Calculations on the point defect Mn_i in c-Si (charge 0, spin 3/2, about C3v symmetry, nucleus: Si with 4 Si at 2.34 to 2.40 Å and 1 Mn at 2.78 Å, 2.78 Å from the atom with the most spin, mean of 3 alike) with DD-PBE0 on HSE06 geometries (remark: the isotropic part lacks core polarization) yield an isotropic ²⁹Si hyperfine coupling a of -2.91 MHz and an axial ²⁹Si hyperfine coupling b (A∥ = a + 2b) of 0.50 MHz.
Calculations on the V_N-C_Si complex in β-Si3N4 in P63/m (charge 0, spin 1/2, on the N site with 3 Si at a mean 1.73 Å, about Cs symmetry, nucleus: Si with 4 N at 1.72 to 1.76 Å, 2.83 Å from the atom with the most spin, mean of 2 alike) with HSE06 (remark: the isotropic part lacks core polarization) yield an isotropic ²⁹Si hyperfine coupling a of -41.4 MHz and an axial ²⁹Si hyperfine coupling b (A∥ = a + 2b) of -2.41 MHz.
With PBEsol on HSE06 geometries, we obtain for the V_Si-F_C complex in 4H-SiC in P63mc (4H polytype, charge +1, spin 1, on the hexagonal site of Si and the quasi-cubic site of C, about Cs symmetry, nucleus: Si with 4 C at 1.83 to 1.91 Å, 1.83 Å from the atom with the most spin, mean of 2 alike, the higher in isotropic coupling's size of 2 such) (remark: the isotropic part lacks core polarization) an isotropic ²⁹Si hyperfine coupling a of 9.75 MHz and an axial ²⁹Si hyperfine coupling b (A∥ = a + 2b) of 0.00 MHz.
Calculations on the point defect F_i in quartz (SiO2) in P3221 (charge 0, spin 1/2, about C1 symmetry, nucleus: Si with 1 F at 1.62 Å and 4 O at 1.62 to 2.04 Å, 2.04 Å from the atom with the most spin) with PBEsol on HSE06 geometries (remark: the isotropic part lacks core polarization) yield an isotropic ²⁹Si hyperfine coupling a of 11.6 MHz and an axial ²⁹Si hyperfine coupling b (A∥ = a + 2b) of -0.55 MHz.